Calculated properties

Au6Ca5Zn (Immm) by r2SCAN => electrons per atom (filled shells, Au 5d) 9.8, band centre from the Fermi level (filled shells, Au 5d) -4.74 eV, electrons per atom (filled shells, Zn 3d) 10, band centre from the Fermi level (filled shells, Zn 3d) -7.45 eV
Ag3CaLa (Cmcm) by r2SCAN => quadrupole coupling size (La) 18.6 MHz, highest NQR line (La) 3.98 MHz
AuGa4La2Rh3 (P-4m2) by r2SCAN => width of hyperbolic range 0.00 eV, mean interband ε2 from 800 to 2500 nm 36
CoGe2Y3 (Pnma) by r2SCAN => states at the Fermi level 0.45 per eV per atom
CCo2CrGa (P4/mmm) by r2SCAN => electrons per atom (filled shells, Cr 3d) 5.2, band centre from the Fermi level (filled shells, Cr 3d) -2.61 eV, electrons per atom (filled shells, Co 3d) 7.7, band centre from the Fermi level (filled shells, Co 3d) -2.38 eV, electrons per atom (filled shells, Ga 4s) 1.2, band centre from the Fermi level (filled shells, Ga 4s) -7.75 eV
CuSb (Cmcm) by r2SCAN => colour CIELAB (L*) 83, colour CIELAB (a*) -2, colour CIELAB (b*) 9, colour CIELAB (C*) 9
ZrMoO5 (C2/c) by r2SCAN => bulk over shear modulus 1.28, longitudinal sound speed 4.43 km/s, transverse sound speed 2.74 km/s, mean sound speed 3.02 km/s, Debye temperature 353 K, minimum lattice thermal conductivity 0.85 W/(m K)
In3Se6Sn (P21/m) by r²SCAN+rVV10 => mean Bader charge (In) 1.18 e, mean Bader charge (Sn) 1.10 e, mean Bader charge (Se) -0.78 e